With r²SCAN+rVV10, we obtain for AgAu7 in No. 225 a shear modulus of 25 GPa and a Young's modulus of 70 GPa. Calculations on SrRu2Ga2C in No. 123 with r2SCAN yield a shear modulus of 96 GPa and a Young's modulus of 234 GPa. With r2SCAN, we obtain for Ni2Si3 in No. 194 a shear modulus of 72 GPa and a Young's modulus of 189 GPa. With r2SCAN, we obtain for Zr2TiAl3 in P4/mmm a shear modulus of 63 GPa and a Young's modulus of 159 GPa. With r2SCAN, we obtain for Sr3Ni2Ga3 in C2/m a shear modulus of 24 GPa and a Young's modulus of 60 GPa. With r2SCAN, we obtain for Y2Re3Si5 in No. 128 a shear modulus of 96 GPa and a Young's modulus of 243 GPa. Calculations on Sr4RhPt in No. 15 with r2SCAN yield a shear modulus of 13 GPa and a Young's modulus of 35 GPa. Calculations on Hf4GaN2 in P63/mmc with r2SCAN yield a shear modulus of 111 GPa and a Young's modulus of 277 GPa. Calculations on Li4CoH5 in No. 87 with r2SCAN yield a shear modulus of 49 GPa and a Young's modulus of 111 GPa. With r2SCAN, we obtain for CaZn12 in I4/mmm a shear modulus of 47 GPa and a Young's modulus of 119 GPa. With r2SCAN, we obtain for RaPd6Ga4 in P-6m2 a shear modulus of 35 GPa and a Young's modulus of 96 GPa. Calculations on CeTiGe in I4/mmm with r2SCAN yield a shear modulus of 48 GPa and a Young's modulus of 119 GPa.